Calculated properties

Within HSE06, thallous formate [No. 15] is found to have a theoretical lowest direct bandgap of 4.34 eV.

Au2 Rb1 Sb2 Sr1 [No. 187] was studied in phonons alone in r2SCAN, at 300 K, where its r2SCAN electron mean free path at 300 K equals 9.2 nm.

Within r²SCAN, Bi1 Lu2 O4 Zr1 [No. 123] is found to have a heat of formation of -3.15 eV atom⁻¹.

Within G0W0 from r2SCAN, CaRh2O4 [Pmmn] is found to have a smallest direct quasiparticle gap from G0W0 on top of r2SCAN of 2.75 eV and an Eg,dir − Eg (G0W0 on r2SCAN) of 0.06 eV.

Within r²SCAN, B1 K1 N2 Na2 [No. 139] is found to have a total magnetic moment per atom of 0.00 μ_B/atom.

Within r2SCAN+rVV10, C1 Mg1 Sr1 [No. 62] is found to have a heat of formation of 0.31 eV atom⁻¹.

Within isotropic Eliashberg theory in r2SCAN, Be2 Rh1 [No. 227] is found to have a r2SCAN superconducting transition temperature from isotropic Eliashberg theory of 0.3 K. Experimentally, Be2 Rh1 (phase not stated) has a superconducting temperature of 1.37 K.

Within r²SCAN, As1 B1 F7 Rb1 [No. 2] is found to have a ρ of 2.93 g/cm³, a ΔE vs. competing phases of 28 meV per atom and a cohesive energy Ec of 4.43 eV atom⁻¹.

Lu1 S2 Sc1 [No. 59] was studied in PBEsol with the coupling to phonons, where its γ equals 7.80 mJ/(mol K²).

Within r²SCAN, Al3 In1 Y2 [No. 194] is found to have a cell volume per atom of 21.4 Å³/atom.

PbBi2Po2 [P-3m1] was studied in r2SCAN+rVV10, where its heat of formation equals -0.18 eV atom⁻¹.

sodium metaantimonate [No. 63] (temperature: 300) was studied in Boltzmann equation in PET-MAD, on a structure that the potential relaxed and DFT didn't, where its average lattice thermal conductivity at 300 K from the Boltzmann transport equation with a machine-learned potential equals 11.99 W/m-K, its lattice thermal conductivity (LTC) along the highest-LTC direction, MLFF-based BTE, 300 K equals 21.02 W/m-K, its phonon thermal conductivity κph in the direction where it is lowest, from the Boltzmann equation with an ML potential at 300 K equals 3.12 W/m-K, its ratio of κL along the most conductive direction to that along the least conductive at 300 K (Boltzmann transport, ML interatomic potential) equals 6.73, its average isotopically pure lattice thermal conductivity at 300 K (BTE, machine-learning potential) equals 12.03 W/m-K and its average phonon broadening relative to mode frequency at 300 K from the BTE with a machine-learning force field equals 1.9 %.